Calculated properties

With HSE06, we obtain for CsTaO3 [R-3] a lowest optical phonon frequency at Γ (imaginary shown as negative) of 57.71 1/cm.

Calculations on Sn2SrBr5Cl [Cm] with HSE06 yield a calculated band gap of 3.3 eV.

Calculations on Li12Sb3As [Pm-3m] with PBEsol yield a double refraction (n_e − n_o) of 0.000.

With PET-OMat-S (machine-learned potential), we obtain for VAuGa2 intermetallic [P4/mmm] a lowest optical phonon frequency at Γ (imaginary shown as negative) of -31.03 1/cm.

Calculations on PtCu6Zn intermetallic [P4/mmm] with PBEsol yield an elastic stiffness constant C33 of 219.1 GPa, an elastic stiffness constant C44 of 89.88 GPa, an isotropic Poisson ratio (VRH) of 0.345, a polycrystalline longitudinal sound velocity of 4.809 km/s, a transverse acoustic velocity v_T in polycrystalline form of 2.337 km/s and a Debye characteristic temperature from elastic data of 340.8 K.

Calculations on Ba4Sb2O [I4mm] with HSE06 yield a ρ_calc of 5.256 g/cc, a mean nearest-neighbour distance of 3.016 Å, a unit cell dimension a of 5.236 Å, a unit cell dimension c of 18.64 Å and a mean radius of the first coordination shell around the barium site of 3.519 Å.

Calculations on KYSe2 [R3m] with PET-OMAD-S (machine-learned potential) yield a cell volume per atom of 28 A^3/atom.

Calculations on NaLa2InTe4 [P2/m] with HSE06 yield a lowest optical phonon frequency at Γ (imaginary shown as negative) of 39.32 1/cm.

Calculations on CsRb2TeF [P4/mmm] with N12-SX yield a calculated band gap of 2.9 eV.

With AM05, we obtain for A15 V3Ga [Pm-3n] (+3% biaxial strain in the (001) plane) a lowest optical phonon frequency at Γ (imaginary shown as negative) of 85.38 1/cm.

With HSE03, we obtain for Sr2ZnGe3 (strontium zinc germanide) [Cm] a DOS within ~0.2 eV of E_F of 0.161 states/eV per atom.

With rVV10, we obtain for VS2 (vanadium sulfide) [P63mc] (remark: not the ground state; doubtful) a DOS within ~0.2 eV of E_F of 0.799 states/eV per atom.